First-principles data

Q: What does r²SCAN+rVV10 give for the (10-10) surface of NiWP2 (P63/mmc) (5.7 Å film)?
A: The computed band gap is 0.00 eV.

Task: estimate the r²SCAN+rVV10 result for SrSn2Te3 (Pmc21).
Answer: computed band gap 0.72 eV

Task: estimate the TM result for TlSbO4 (Cmmm).
Answer: computed band gap 0.00 eV

Task: estimate the HSE06 result for Tl₂PdBr₂Cl₄(100) surface (I4/mmm) (10.4 Å slab).
Answer: computed band gap 1.91 eV